Computed values

| Formula | Symmetry | System | Method | Remark | Electron effective mass [m_e] | expt. |
|---|---|---|---|---|---|---|
| tetragonal Ca₂ZnN₂ | I4/mmm | - | DFT-PBE | - | 1.23 | - |
| cubic MgZn₃O₄ | P4̄3m | - | DFT-PBE | - | 0.20 | - |
| ScAl2N3 | I-4m2 | - | DFT-PBEsol | - | 0.45 | - |
| zinc-blende ZnO | - | under 9 GPa | revPBE+D3(BJ) | - | 0.16 | ZnO (phase not stated) at ambient pressure: electron mass 0.24 m_e (single crystal, bare mass, magnetic field perpendicular to c, cyclotron resonance) |
| matlockite-type CaFCl | - | under biaxial strain of -1.5% in the (001) plane | optB88-vdW | - | 0.80 | - |
| Al2PSb | P-4m2 | +1.5% uniaxial strain along [001], other dimensions held | DFT (LDA) | doubtful | 0.26 | - |
| 3C-SiC | F-43m | +1% biaxial strain in the (110) plane | DFT-PBE | doubtful | 0.30 | unstrained SiC (cubic, F-43m): electron mass 0.345 m_e (average mass at X valley) |
| Li2CN2 | I4/mmm | at 3 GPa | PW91 | - | 0.73 | - |
| pyrite-type MgSe2 | Pa-3 | - | LAK | - | 0.68 | - |
| rhombohedral ZnCO₃ | R3̄c | at the lattice parameters of CdCO₃ | DFT-PBE | - | 0.56 | - |
| Ca3NSb | Pm-3m | -3% biaxial strain in the (111) plane | DFT-r2SCAN | - | 0.19 | - |
| tetragonal CdZnS₂ | P4̄m2 | under 2 GPa | DFT-r2SCAN | - | 0.17 | - |
| trigonal Cs₃Br₂Cl | P3̄m1 | - | DFT-PBEsol | - | 0.31 | - |
| SrMg2N2 | P-3m1 | - | DFT-r2SCAN | doubtful | 0.23 | - |
| zinc-blende InP | F-43m | +1.5% uniaxial strain along [001] | SCAN | - | 0.07 | unstrained InP (zincblende, F-43m): electron mass 0.077 m_e (300 K) |
| rock-salt SrS | Fm3̄m | (001) biaxial strain, ε_∥ = +3.6%, ε_⊥ = 0 | DFT (LDA) | doubtful | 0.42 | - |
| cubic Rb₂SiF₆ | Fm3̄m | - | DFT-PBEsol | - | 0.53 | - |
| trigonal Ga₂AlP₃ | P3m1 | - | DFT-PBEsol | - | 0.36 | - |
| layered LiCoO₂ | R3̄m | - | DFT-PBE | - | 1.56 | - |
| tetragonal TiSi₃C₄ | P4̄m2 | under biaxial strain of +2% in the (001) plane | DFT-r2SCAN | - | 0.38 | - |
| orthorhombic MgSe | Cmc2₁ | - | GLLB-SC | - | 0.24 | - |
| cassiterite (SnO₂) | - | under 3 GPa | DFT-PBEsol | - | 0.18 | SnO2 (P42/mnm) at ambient pressure: electron mass 0.3 m_e (density-of-states) |
| inverse perovskite K₃AuO | - | - | DFT-PBE | - | 0.36 | - |
| wurtzite BP | P6₃mc | under 2 GPa | DFT-PBEsol | - | 0.34 | BP (zincblende, F-43m) at ambient pressure: electron mass 0.67 m_e (300 K) |